r²SCAN predicts that Sb_Sn in Sn2ZnPt9 in No. 123 (site fraction 1/8) has an energy of substitution of 0.60 eV.